Calculated properties

We ran r²SCAN+U+rVV10 on Li2SnVBr6 (R3) and found that its heat of formation is -1.26 eV per atom.
We ran r2SCAN on Na4BeF6 (Cc) and found that its shortest Be–F bond length is 1.52 Å and its shortest Na–F bond length is 2.14 Å.